At the BEEF-vdW level, Hf3ZrC3N [Amm2] shows a N(E) within ~0.2 eV of E_F of 0.177 states/eV per atom.
According to WC, cubic Co-Ir compound CoIr₃ [Pm3̄m] (+2.4% biaxial strain in the (001) plane) has a N(E) within ~0.2 eV of E_F of 1.515 states/eV per atom and an average v_F of 3.810 10⁵ m/s.